1. Cs2KRbAu2P2 (Pm): HSE06 (remark: doubtful: it includes the strain energy of another functional's geometry) energy of mixing from CsRbAuP and CsKAuP in the P21/m structure 0.765 meV/atom